Computed values

According to DD-PBE0 on HSE06 geometries, Zn on Si's site next to interstitial Cu in diamond cubic Si (Fd-3m) (charge 0, spin 1/2, about Cs symmetry, nucleus: Si with 4 Si at 2.36 to 2.37 Å, 2.36 Å from the atom with the most spin, mean of 2 alike) has a net spin within the atom's Voronoi cell of 0.031 electrons.
According to DD-PBE0 on HSE06 geometries, an iron interstitial in monoclinic HfO2 (P2_1/c) (charge 0, spin 1, about C1 symmetry, nucleus: Hf with 7 O at 2.09 to 2.25 Å and 1 Fe at 2.62 Å, 2.62 Å from the atom with the most spin) has a net spin within the atom's Voronoi cell of -0.077 electrons.